Computed values

Within r²SCAN, BaSO3 (Pm, No. 6) (remark: signs depend on the cell's orientation) is found to have a piezoelectric constant e11 of -0.07 C/m2, a piezoelectric constant e12 of -0.09 C/m2, a piezoelectric constant e13 of 0.06 C/m2, a piezoelectric constant e15 of 0.15 C/m2, a piezoelectric constant e24 of 0.05 C/m2 and a piezoelectric constant e26 of -0.13 C/m2.

Zr2Pd2GaSb (I-42d) was studied in r²SCAN (remark: signs depend on the cell's orientation), where its piezoelectric constant e14 equals -0.31 C/m2 and its piezoelectric constant e36 equals -0.26 C/m2.

CaGe2VO7 (C2, No. 5) was studied in r2SCAN+U and HSE06 (remark: signs depend on the cell's orientation), where its piezoelectric constant e14 equals 1.25 C/m2, its piezoelectric constant e16 equals 0.11 C/m2, its piezoelectric constant e21 equals -0.10 C/m2, its piezoelectric constant e22 equals -0.48 C/m2, its piezoelectric constant e23 equals -0.58 C/m2 and its piezoelectric constant e25 equals 0.25 C/m2.

Within r²SCAN, sulvanite Cu3NbSe4 (remark: signs depend on the cell's orientation) is found to have a piezoelectric constant e14 of -0.11 C/m2.

ordered GeSe0.5S0.5 (Pmc2_1, No. 26) was studied in r2SCAN+rVV10 and r2SCAN (remark: signs depend on the cell's orientation), where its piezoelectric constant e15 equals -0.05 C/m2, its piezoelectric constant e24 equals -0.01 C/m2, its piezoelectric constant e31 equals 0.05 C/m2, its piezoelectric constant e32 equals -0.02 C/m2 and its piezoelectric constant e33 equals -0.54 C/m2.

YTiO3 (Cc, No. 9) was studied in r2SCAN+U and HSE06 (remark: signs depend on the cell's orientation), where its piezoelectric constant e11 equals -0.98 C/m2, its piezoelectric constant e12 equals -0.01 C/m2, its piezoelectric constant e13 equals 0.06 C/m2, its piezoelectric constant e15 equals -0.32 C/m2, its piezoelectric constant e24 equals 0.61 C/m2 and its piezoelectric constant e26 equals -0.47 C/m2.

ZnCr2O7 (P2_1, No. 4) was studied in r²SCAN (remark: signs depend on the cell's orientation), where its piezoelectric constant e34 equals -0.09 C/m2 and its piezoelectric constant e36 equals 0.04 C/m2.

Fe2ScSnO6 (P1, No. 1) was studied in r2SCAN+U and HSE06 (remark: signs depend on the cell's orientation), where its piezoelectric constant e31 equals 0.39 C/m2, its piezoelectric constant e32 equals 0.23 C/m2, its piezoelectric constant e33 equals 0.30 C/m2, its piezoelectric constant e34 equals -0.07 C/m2, its piezoelectric constant e35 equals 0.21 C/m2 and its piezoelectric constant e36 equals -0.03 C/m2.